Calculated properties

When V$_6$GaFe in Pm$\bar{3}$ is calculated with MVS, the density of states N(E) averaged over approximately E$_F$ ± 0.2 eV is 0.850 states/eV per atom. When Ta2MnNi in P4/mmm is calculated with PBEsol, the density of states N(E) averaged over approximately E$_F$ ± 0.2 eV is 0.927 states/eV per atom and the Fermi-surface average of v$_F$ is 3.242 10⁵ m/s. We ran MS-B86bl on 2H-NbSe2 in P63/mmc (+3% uniaxial strain along [1-100]) and found that its density of states N(E) averaged over approximately E$_F$ ± 0.2 eV is 0.929 states/eV per atom. When Zn$_7$Sn in Fm$\bar{3}$m is calculated with PBEsol, the density of states N(E) averaged over approximately E$_F$ ± 0.2 eV is 0.299 states/eV per atom. When VO$_2$ in Fmm2 (on the lattice of TaO2) is calculated with LDA+U, the density of states N(E) averaged over approximately E$_F$ ± 0.2 eV is 0.273 states/eV per atom, the Fermi-surface average of v$_F$ is 2.660 10⁵ m/s, the spin polarization near the Fermi level is 69.87 % and the largest single-site spin moment (m$_{max}$) is 1.108 Bohr magnetons. We ran r²SCAN+D3(BJ)-ATM on Hf$_2$C in P$\bar{3}$m1 (on the lattice of Nb2C) and found that its density of states N(E) averaged over approximately E$_F$ ± 0.2 eV is 0.468 states/eV per atom and its Fermi-surface average of v$_F$ is 3.841 10⁵ m/s. We ran MS-B86bl on Ba4Pt2AuZn in P-6m2 and found that its density of states N(E) averaged over approximately E$_F$ ± 0.2 eV is 0.702 states/eV per atom. When Ni$_3$Si in Pm$\bar{3}$m (+2% biaxial strain in the (110) plane, other dimensions held) is calculated with r²SCAN, the density of states N(E) averaged over approximately E$_F$ ± 0.2 eV is 0.579 states/eV per atom, the Fermi-surface average of v$_F$ is 1.520 10⁵ m/s, the E$_{strain}$ is 13.93 meV/atom and the average in-plane stress (tensile positive) is 10.17 GPa.